Computed values

[r2SCAN] tantalum chromium silicide TaCrSi (space group #62): enthalpy of formation = -0.45 eV/atom